Simulation summary

Formula  Space group  Case  Functional  Result
Na2ClBr  R-3m, rhombohedral  -  GGA-PBEsol  computed min. direct gap 4.152 eV
Zr2CuGe  P4/mmm, tetragonal  in the Ti2CuGe lattice  MACE-MPA-0 (machine-learned potential)  lowest ω_opt(Γ) (< 0 if imaginary) 127.1 cm^-1
NaMgLaAg  F-43m, cubic  -  r2SCAN+rVV10  ΔEf 0.03 eV/atom
Na2LiGaF6  Fm-3m, cubic  -  GGA-PBEsol  ΔEf -2.77 eV/atom
Ti2Co  I4/mmm, tetragonal  2 GPa  HSE  D(E) averaged from about 0.2 eV below to about 0.2 eV above EF 0.544 states/eV per atom; spin polarisation near the Fermi level 13.20 %; highest spin magnetic moment among all atomic sites 1.638 μ_B
HgZn4Se3Te2  Imm2, orthorhombic  -  HSE  computed min. direct gap 1.304 eV
Sc6Se5S  P-62m, hexagonal  -  r2SCAN+rVV10  D(E) averaged from about 0.4 eV below to about 0.4 eV above EF 0.634 states/eV per atom
VTiCN  R3m, rhombohedral  7.5 GPa  vdW-DF2  lowest ω_opt(Γ) (< 0 if imaginary) 172.3 cm^-1